* Cs2AgCeCl6 (Fm-3m): r²SCAN+U highest nuclear quadrupole resonance frequency of chlorine 4.42 MHz
* Cs2SrSnCl6 (Fm-3m): r²SCAN+rVV10 highest nuclear quadrupole resonance frequency of chlorine 4.75 MHz
* Fr2NaEuI6 (Fm-3m): r²SCAN+rVV10 highest nuclear quadrupole resonance frequency of iodine 55.8 MHz
* Ra2YPuO6 (Fm-3m): r²SCAN+U highest nuclear quadrupole resonance frequency of oxygen 0.209 MHz
* Ba2FeSnO6 (Fm-3m): r²SCAN+U highest nuclear quadrupole resonance frequency of oxygen 2.33 MHz
* ScFe4As12 (Im-3): r²SCAN highest nuclear quadrupole resonance frequency of arsenic 59.7 MHz
* Cs2NaTlBr6 (Fm-3m): r²SCAN+rVV10 highest nuclear quadrupole resonance frequency of bromine 108 MHz
* Cs2NaVCl6 (Fm-3m): r²SCAN+U+rVV10 highest nuclear quadrupole resonance frequency of chlorine 9.63 MHz